Simulation summary

| Crystal | Symmetry | Case | Method | Substitution energy [eV] |
|---|---|---|---|---|
| Ca$_{3}$BPO$_{3}$ | P6$_{3}$/mmc, no. 194 | substitutional Ni on the B site ($\mathrm{Ni_{B}}$), site fraction 1/6 | r²SCAN+rVV10 | 6.83 |
| MgIn8 | I4/mmm | Zn substituting for Mg, 1 in 4 | r²SCAN+D3(BJ)-ATM | 0.61 |